Computed values

AcAgSeO6 (P312), on the lattice of AcAgTeO6
functional: DFT-r2SCAN
DOS within ~0.2 eV of E_F: 0.893 states/eV per atom

tetragonal Al3NiCu2 (P4mm)
functional: PBEsol+SOC
DOS within ~0.2 eV of E_F: 0.188 states/eV per atom

La3InO (Pm-3m), on the lattice of Gd3InO
functional: PBEsol+SOC
DOS within ~0.2 eV of E_F: 0.570 states/eV per atom

orthorhombic VWB4 (Pmmm), uniaxially strained by +2% along [100], zero transverse strain
functional: MS-PBEl
DOS within ~0.2 eV of E_F: 0.410 states/eV per atom

tetragonal Cu3AsSe4 (I-42m), (110)-plane biaxial strain: +1.5%
functional: DFT-HSE06
DOS within ~0.2 eV of E_F: 0.069 states/eV per atom

cubic Se (Pm-3m)
functional: DFT-PBEsol
DOS within ~0.2 eV of E_F: 0.499 states/eV per atom
average electron speed at the Fermi level: 15.81 10⁵ m/s

monoclinic TiTeSe2 (Pm), uniaxially strained by +3.6% along [100], zero transverse strain
functional: mBEEF
remark: doubtful: the average over energy may be far from the value at the Fermi level itself, and can even change the other way
DOS within ~0.2 eV of E_F: 0.174 states/eV per atom

monoclinic ScIn4 (P21/m)
functional: TM
DOS within ~0.2 eV of E_F: 0.461 states/eV per atom

tetragonal V2Se (P4/nmm), uniaxially strained by +2.4% along [001], zero transverse strain
functional: HSE06+D3(BJ)
DOS within ~0.2 eV of E_F: 0.471 states/eV per atom

LaFeGa5 (P4/mmm)
functional: DFT-r2SCAN
remark: not the ground state; doubtful
DOS within ~0.2 eV of E_F: 0.460 states/eV per atom

Zr2GeP3 (P-4m2)
functional: TASK
DOS within ~0.2 eV of E_F: 0.276 states/eV per atom

trigonal CoPtPd2Si5 (P3m1), under uniaxial strain of -3% in the [0001] direction
functional: rMS-RPBEl
DOS within ~0.2 eV of E_F: 0.399 states/eV per atom

orthorhombic Ta2FeCo2 (Immm), cell parameters taken from Zr2FeCo2
functional: DFT-r2SCAN
DOS within ~0.2 eV of E_F: 0.943 states/eV per atom
spin polarization near the Fermi level: -9.43 %
maximum site-projected spin moment: 2.784 μ_B

tetragonal TaTi5Co2 (P-4m2)
functional: DFT-PBEsol
DOS within ~0.2 eV of E_F: 1.361 states/eV per atom

tetragonal SnTe (I4/mmm)
functional: DFT (LDA)
DOS within ~0.2 eV of E_F: 0.267 states/eV per atom
average electron speed at the Fermi level: 7.318 10⁵ m/s

trigonal VWIn (P3m1)
functional: DFT (LDA)
DOS within ~0.2 eV of E_F: 0.320 states/eV per atom
average electron speed at the Fermi level: 4.518 10⁵ m/s